First-principles data

compound	method	remark	activation barrier from the separately adsorbed reactants [eV]
surface reaction H2_ads + O_ads → OH_ads + H_ads on Ru(10-15)	optB88-vdW//rev-vdW-DF2	the same calculation in rev-vdW-DF2 missed its lab check	0.95
the reaction MoO2F2* + Si* → MoO2F* + SiF* on Mo(110)	RPBE//rev-vdW-DF2	-	0.48
the reaction CH3C* + O* → CH2C* + OH* on Rh(111)	optB88-vdW//rev-vdW-DF2	the same calculation in rev-vdW-DF2 missed its lab check	1.50